Calculated properties

When Mo1 Ta1 Ti1(110) surface in I4mm (slab: large) is calculated with RPBE, the E$_{ad}$ of H using RPBE is -0.811 eV.
When O4 Re1 V1 in C2/m is calculated with r2SCAN, the crystal density is 8.09 g/cm³, the energy relative to competing phases is -17 meV atom⁻¹, the cohesive energy E$_{c}$ is 6.09 eV atom⁻¹ and the Fermi-level density of states is 0.21 per eV per atom.